r2SCAN predicts that polar Pca2₁ ZrO2 containing Nd on 6.25% of cation sites together with compensating O-site vacancies on 1.56% of O sites ((001) thin film, 0% epitaxial strain, one Zr30Nd2O63 SQS supercell, lowest unconstrained path found for ferroelectric switching of 32 f.u.) (remark: not checked against measurements) has an activation barrier for ferroelectric switching of 22.1 meV per formula unit.
r2SCAN ΔSCF on r2SCAN+rVV10 geometries predicts that a surface Co atom (bonded to 9 Co, and to C of the adsorbate; 0.1 Å above the adsorbate-free surface's top heavy atom; one of 2 alike) beside the adsorbed product of the step OMe* → O* + CH3* (earlier: OMe is adsorbed alone) on adsorbate-free Co(0001) (adsorption density 1.19 nm⁻²) (remark: its calibration, in a metal, may not carry over; the product may have lower forms; about the mean of a spin-split line) has an EB(Co 2p3/2) (EF = 0, calibrated to one experimental line) of 778.33 eV.
r2SCAN molecular dynamics predicts that one impact of a neutral 35 eV Ar atom on clean Si0.5Ge0.5(100) p(2x2) slab with tilted dimers (0° off-normal, 0 K slab, initial line of flight 0.80 Å from Ge in the top layer and 1.81 Å from Ge at z = 1.5 Å, depth z positive into the slab from the outermost host atom) (remark: one trajectory, not a mean) has a PE gain (t = 1 fs) of 0.01 eV, a PE gain (t = 6 fs) of 0.13 eV, a PE gain (t = 11 fs) of 0.87 eV, a PE gain (t = 16.2 fs) of 3.83 eV, a PE gain (t = 21.8 fs) of 13.52 eV and a PE gain (t = 23.1 fs) of 15.63 eV.
collision-limit rate theory on ωB97M-V//ωB97X-D3(BJ) predicts that gas-phase ligand exchange between HfH3F and BH3 to form HfH4 and BH2F (remark: not checked against measurements; no saddle was found, and the real rate may be far lower; the pair may be trapped as a complex) has a log10 of an upper limit on the reaction probability per collision at 100 °C in the high-pressure limit of -14.6, a log10 of an upper limit on the reaction probability per collision at 200 °C in the high-pressure limit of -11.6, a log10 of an upper limit on the reaction probability per collision at 300 °C in the high-pressure limit of -9.6 and a log10 of an upper limit on the reaction probability per collision at 400 °C in the high-pressure limit of -8.2.
HSE06 on r2SCAN geometries gives an In atom (bonded to 4 O; to 5 O without the defect; 2.45 Å from the defect) at an O vacancy holding one H (charge +1; as H on metal; the missing O was bonded to 3 In and 1 Ga; nearest metals In at 2.3 Å, In at 2.4 Å, Ga at 2.4 Å, In at 2.5 Å and Ga at 2.8 Å) in amorphous In-Ga-Zn oxide (In:Ga:Zn = 2:3:1) (remark: such values missed their lab check, which had only other elements; a learned potential made the glass; the sign means little, as η is near 1) a nuclear quadrupole interaction constant C_Q(¹¹⁵In) of -82 MHz.
r2SCAN gives an added bromine atom in amorphous WSi2 (averaged over structural models) (remark: not checked against measurements; the glass itself settled at a site, which makes this unsure; a site's energy may be too low, if the glass itself settled; a most stable site has a host atom moved to another place, and a lower one may have been missed; a learned potential made the glass) a ZPE correction to Es at the most stable site from Br2 gas of 0.02 eV.
LDA on r2SCAN+rVV10 geometries gives a free-standing (010) film of 6 cation layers cut from polar orthorhombic (Pca21) ZrO2 (polar axis c, with 1 H2O taken up on each face per 27 Å² cell) (remark: the same calculation in r2SCAN+rVV10 missed its lab check; the bare film is only metastable) an integral adsorption energy per H2O, starting from the uncovered film (negative for exothermic uptake) of -2.130 eV.
LAK on r2SCAN geometries gives an O atom (bonded to 3 Ga; 3.75 Å from the defect) at an O vacancy with one H 3.0 Å away (charge -1; as H on metal; the missing O was bonded to 3 Ga; the metals nearest to the vacant site are Ga at 1.5 Å, Ga at 1.8 Å, Ga at 2.3 Å, Ga at 3.2 Å and Ga at 3.5 Å) in amorphous Ga2O3 (remark: such values missed their lab check; a learned potential made the glass; metals trap two of the electrons) a ¹⁷O C_Q of 4.87 MHz.
DD-PBE0 on HSE06 geometries gives the (F_{O} + F_{O}) complex in B1 MgO (charge +1, spin 1/2, about D2h symmetry, nucleus: Mg with 5 O at 2.04 to 2.10 Å and 1 F at 2.19 Å, 3.09 Å from the atom with the most spin, mean of 4 alike) (remark: this charge is never the stable one; the isotropic part lacks core polarization) an isotropic part of the ²⁵Mg hyperfine tensor of -9.95 MHz and an axial component b of the ²⁵Mg hyperfine tensor (A∥ = A_iso + 2b) of -0.38 MHz.
r2SCAN gives an ordered alloy with In on 1 of 16 W sites in W (Im-3m) (neutral W15In cell of symmetry Pm-3m, in tension along [100], other stresses relaxed) a Cauchy stress at 15% tensile strain of 24.3 GPa, a Cauchy stress at 17.5% tensile strain of 24.5 GPa, a Cauchy stress at 18.1% tensile strain of 24.5 GPa, a Cauchy stress at 18.8% tensile strain of 24.3 GPa, a Cauchy stress at 19.4% tensile strain of 23.7 GPa and a Cauchy stress at 20% tensile strain of 22.4 GPa.
HSE06 ΔSCF on r2SCAN geometries predicts that an O atom (of a hydroxyl; neighbours Ga at 1.90 Å (which has 4 O), Zn at 2.08 Å (4 O), Zn at 2.26 Å (5 O); H at 1.012 Å; 1.01 Å from the defect) at interstitial H (charge +1; as a hydroxyl; nearest metals Ga at 2.4 Å, Zn at 2.4 Å, Zn at 2.5 Å, Ga at 2.6 Å and Zn at 2.7 Å) in a-GaZnO (Ga:Zn = 1:5) (remark: a learned potential made the glass; without the cell's charged background, about 0.2 eV higher per unit of positive charge) has a core-electron binding energy shift ΔCEBE of O 1s from the O mean in the defect-free film of 1.53 eV.
r2SCAN+rVV10 predicts that Ni_{Bi} in rhombohedral Bi2Se3 (R-3m, no. 166) has a Bader charge of the Ni atom in charge state -1 of 0.75 e.